DFT results

compound & system & theory & remark & result \\
\hline
*CH$_3$CNCH$_3$ → *CH$_3$NCCH$_2$ + *H on Ni$_2$Al$_3$(10-11) (Al-terminated) & - & optB88-vdW//rev-vdW-DF2 & the same calculation in rev-vdW-DF2 missed its lab check & forward activation barrier from the adsorbed reactant 1.18 eV \\
cleavage of CH$_3$* into CH$_2$* + H* on a D0₂₃ ZrAl$_3$(110) slab terminated by Al & - & rev-vdW-DF2 & this method missed its lab check & forward activation barrier from the adsorbed reactant 1.27 eV \\
Si$_2$Cl$_6$(ads) → SiCl$_2$SiCl$_3$(ads) + Cl(ads) on iPr-amd-precovered (1.3 nm⁻²) Ni/Si-terminated NiSi(111) & 1.54 nm² cell, iPr-amd: N,N'-diisopropylacetamidinate & r2SCAN+rVV10//rev-vdW-DF2 & the same calculation in rev-vdW-DF2 missed its lab check on clean surfaces' barriers & forward activation barrier from the adsorbed reactant 0.61 eV; transition-state energy relative to the gas-phase reactant -0.03 eV \\
reaction MoO2(acac)2* → MoO2(acac)* + acac* on Mo(321) precovered with 9.0 NH per nm² & 1.67 nm² cell, acac: acetylacetonate & RPBE//rev-vdW-DF2 & the layer rearranges into a higher form than its reference, and a lower one may exist; the barrier may be far too high, as the path may not begin at the reactant's lowest pose; the surface itself rearranges; the search may have missed a lower arrangement of the layer; only an estimate, as no saddle converged & forward activation barrier from the adsorbed reactant 1.50 eV \\
the reaction AlCl3* → AlCl2* + Cl* on Al/Ni-terminated NiAl(110) precovered with 3.2 PF3 per nm² & 0.94 nm² cell & r2SCAN+rVV10//rev-vdW-DF2 & the same calculation in rev-vdW-DF2 missed its lab check on clean surfaces' barriers & forward activation barrier from the adsorbed reactant 0.32 eV; transition-state energy relative to the gas-phase reactant -1.32 eV; E$_{TS}$(covered) − E$_{TS}$(clean), both relative to the gas phase 0.19 eV \\
Si$_3$H$_8$(a) → SiH$_3$SiH$_2$SiH$_2$(a) + H(a) on Si-terminated t-MoSi$_2$(112) predosed to a coverage of 5.6 I atoms/nm² & lateral cell area: 1.24 nm² & r2SCAN+rVV10//rev-vdW-DF2 & the same calculation in rev-vdW-DF2 missed its lab check on clean surfaces' barriers; the surface itself rearranges; the barrier may be far too high, as the path may not begin at the reactant's lowest pose; the layer rearranges into a higher form than its reference, and a lower one may exist; the search may have missed a lower arrangement of the layer & forward activation barrier from the adsorbed reactant 1.13 eV \\
the reaction Si2Cl6* → 2 SiCl3* on Si-terminated NbSi2(10-12) precovered with 5.2 Br per nm² & 1.53 nm² cell & rev-vdW-DF2 & this method missed its lab check on clean surfaces' barriers; the surface itself rearranges; the barrier may be too low, as DFT didn't follow the whole path & forward activation barrier from the adsorbed reactant 1.52 eV \\
reaction Ti(CH3)(Cp)* → Ti(CH3)* + (Cp)* on Si/Ti-terminated C54-TiSi2(131) (axes a < b < c) & - & optB88-vdW//rev-vdW-DF2 & the same calculation in rev-vdW-DF2 missed its lab check; the saddle has no imaginary mode on a rigid slab; the surface itself rearranges; the barrier may be too low, as DFT didn't follow the whole path; a much lower path may exist; DFT didn't follow the whole path & forward activation barrier from the adsorbed reactant 1.74 eV \\
reaction Hf(NH2)CpCl2* → HfCp(NH)Cl2* + H* on Hf/N-terminated HfN(100) & - & optB88-vdW//rev-vdW-DF2 & the same calculation in rev-vdW-DF2 missed its lab check; the barrier may be too low, as DFT didn't follow the whole path & forward activation barrier from the adsorbed reactant 1.31 eV \\
BH$_2$OC(CF$_3$)(CHC(CF$_3$)(O))(ads) → BHOC(CF$_3$)(CHC(CF$_3$)(O))(ads) + H(ads) on Ir(100) & - & rev-vdW-DF2 & this method missed its lab check; a lower, chelated state may have been missed & forward activation barrier from the adsorbed reactant 0.01 eV \\
fragmentation of surface-bound SiF$_3$CH$_3$ into CH$_3$ and SiF$_3$ adsorbates on ZrSi$_2$(021) (Si as the terminating layer, unit cell edges c < a < b) & - & RPBE//rev-vdW-DF2 & the reactant is unbound in this method, so this means little & forward activation barrier from the adsorbed reactant 1.82 eV \\
the reaction Ru(C2H5)Cp(CO)2* → Ru(CH3CH)Cp(CO)2* + H* on Ru(10-15) precovered with 1.8 (Cp) per nm² & 1.69 nm² cell & RPBE//rev-vdW-DF2 & the barrier may be far too high, as the path may not begin at the reactant's lowest pose & forward activation barrier from the adsorbed reactant 0.39 eV; transition-state energy relative to the gas-phase reactant -0.15 eV \\
reaction PtCl2(CO)2* → PtCl(CO)2* + Cl* on Si-terminated PtSi(011) (axes b < a < c) precovered with 5.7 Cl per nm² & lateral cell area: 1.58 nm² & r2SCAN+rVV10//rev-vdW-DF2 & the same calculation in rev-vdW-DF2 missed its lab check on clean surfaces' barriers; the saddle has no imaginary mode on a rigid slab; the surface itself rearranges; the saddle is mainly another motion than the bond's breaking & forward activation barrier from the adsorbed reactant 1.62 eV; transition-state energy relative to the gas-phase reactant 1.11 eV \\
surface dissociation step CH$_3$NH$_2$* + * → CH$_2$NH$_2$* + H* on Al/Ru-terminated RuAl(110) & - & RPBE//rev-vdW-DF2 & - & forward activation barrier from the adsorbed reactant 0.89 eV; transition-state energy relative to the gas-phase reactant 0.27 eV \\
adsorbed Ta(CH$_3$)$_3$Cl splitting into adsorbed Ta(CH$_3$)$_2$Cl and adsorbed CH$_3$ on the Al-terminated (110) facet of Al$_3$Ta, precovered with 2.9 C$_2$H$_5$ nm⁻² & lateral cell area: 1.4 nm² & r2SCAN+rVV10//rev-vdW-DF2 & the same calculation in rev-vdW-DF2 missed its lab check on clean surfaces' barriers; the saddle has no imaginary mode on a rigid slab & forward activation barrier from the adsorbed reactant 1.04 eV; activation barrier for the back reaction starting from separately adsorbed products 0.99 eV \\
the reaction SiH3N(CH3)2* → SiH2N(CH3)2* + H* on Si-terminated Mo3Si(110) precovered with 3.0 CO per nm² & 1.35 nm² cell & rev-vdW-DF2 & this method missed its lab check on clean surfaces' barriers & forward activation barrier from the adsorbed reactant 0.13 eV; transition-state energy relative to the gas-phase reactant -2.17 eV; E$_{TS}$(covered) − E$_{TS}$(clean), both relative to the gas phase -0.04 eV \\